Simulation summary

Ag2CuAl5 (Cmmm)
functional: EAM (force field)
lowest optical phonon frequency at Γ (imaginary shown as negative): 58.54 cm⁻¹

hexagonal gallium aluminum sulfide (GaAlS2) (#187)
functional: rev-vdW-DF2
lowest optical phonon frequency at Γ (imaginary shown as negative): 32.01 cm⁻¹